Calculated properties

Task: estimate the r2SCAN result for Ti3Cu4Al2 (P-3m1).
Answer: slope of ln(magnetic moment) vs. ln(volume) 0.61 and bulk modulus (K) 139 GPa

Task: estimate the r2SCAN result for VFeGa (I4mm).
Answer: slope of ln(magnetic moment) vs. ln(volume) 3.28 and bulk modulus (K) 127 GPa

Task: estimate the r2SCAN result for Hf<sub>3</sub>CoN (Cmcm).
Answer: slope of ln(magnetic moment) vs. ln(volume) 2.83 and bulk modulus (K) 179 GPa

Task: estimate the r2SCAN+U result for V6O11 (Cmcm).
Answer: slope of ln(magnetic moment) vs. ln(volume) 0.20 and bulk modulus (K) 173 GPa

Task: estimate the r2SCAN result for TiCo<sub>4</sub>Zn<sub>3</sub> (I4/mmm).
Answer: slope of ln(magnetic moment) vs. ln(volume) 2.13 and bulk modulus (K) 139 GPa

Q: What does r2SCAN give for YbPd<sub>2</sub>Si (Pnma)?
A: The slope of ln(magnetic moment) vs. ln(volume) is -0.72 and the bulk modulus (K) is 121 GPa.

Q: What does r2SCAN+U give for ZnNiCoF<sub>6</sub> (P-31c)?
A: The slope of ln(magnetic moment) vs. ln(volume) is 0.03 and the bulk modulus (K) is 111 GPa.

Task: estimate the r2SCAN result for Er<sub>3</sub>Ni<sub>13</sub>B<sub>2</sub> (P6/mmm) (remark: 4f moments left out).
Answer: slope of ln(magnetic moment) vs. ln(volume) 1.80 and bulk modulus (K) 175 GPa

Task: estimate the r2SCAN+U result for FeTa<sub>3</sub>(PO<sub>4</sub>)<sub>6</sub> (R3).
Answer: slope of ln(magnetic moment) vs. ln(volume) 0.01 and bulk modulus (K) 68.0 GPa

Q: What does r2SCAN give for MnNiPtIn (F-43m)?
A: The slope of ln(magnetic moment) vs. ln(volume) is 0.57 and the bulk modulus (K) is 152 GPa.

Task: estimate the r2SCAN result for CrPd<sub>2</sub>Pt (P4/mmm).
Answer: slope of ln(magnetic moment) vs. ln(volume) 0.62 and bulk modulus (K) 187 GPa

Task: estimate the r2SCAN result for NiMn5S8 (F-43m).
Answer: slope of ln(magnetic moment) vs. ln(volume) 0.71 and bulk modulus (K) 74.2 GPa

Q: What does r2SCAN give for Rh<sub>2</sub>CoAl (Fm-3m)?
A: The slope of ln(magnetic moment) vs. ln(volume) is 0.36 and the bulk modulus (K) is 219 GPa.

Q: What does r2SCAN+U give for Bi<sub>2</sub>NiCoO<sub>6</sub> (P2<sub>1</sub>/c)?
A: The slope of ln(magnetic moment) vs. ln(volume) is 1.76 and the bulk modulus (K) is 171 GPa.

Task: estimate the r2SCAN result for Ti3WAl2 (P4/mmm).
Answer: slope of ln(magnetic moment) vs. ln(volume) 4.89 and bulk modulus (K) 140 GPa

Q: What does r2SCAN give for Ag<sub>6</sub>PdF<sub>12</sub> (R-3)?
A: The slope of ln(magnetic moment) vs. ln(volume) is -0.39 and the bulk modulus (K) is 65.6 GPa.

Task: estimate the r2SCAN result for La<sub>5</sub>Pt (Cm).
Answer: slope of ln(magnetic moment) vs. ln(volume) 1.95 and bulk modulus (K) 21.3 GPa

Q: What does r2SCAN give for TiMnGa<sub>4</sub> (P4/mmm)?
A: The slope of ln(magnetic moment) vs. ln(volume) is 3.06 and the bulk modulus (K) is 88.7 GPa.

Task: estimate the r2SCAN+rVV10 result for BiTiS<sub>3</sub> (Pnma).
Answer: slope of ln(magnetic moment) vs. ln(volume) 0.43 and bulk modulus (K) 44.5 GPa

Q: What does r2SCAN give for LaMn2Si (R3m)?
A: The slope of ln(magnetic moment) vs. ln(volume) is 0.83 and the bulk modulus (K) is 66.5 GPa.

Task: estimate the r2SCAN result for EuCu (Pm-3m).
Answer: slope of ln(magnetic moment) vs. ln(volume) 0.15 and bulk modulus (K) 41.4 GPa

Task: estimate the r2SCAN result for Ta6Cr5Mn (Immm).
Answer: slope of ln(magnetic moment) vs. ln(volume) 3.40 and bulk modulus (K) 211 GPa

Task: estimate the r2SCAN+rVV10 result for Ce<sub>2</sub>Sb (I4/mmm).
Answer: slope of ln(magnetic moment) vs. ln(volume) 1.16 and bulk modulus (K) 51.8 GPa

Task: estimate the r2SCAN result for Y2Mg2Fe (I4/mmm).
Answer: slope of ln(magnetic moment) vs. ln(volume) 0.61 and bulk modulus (K) 48.6 GPa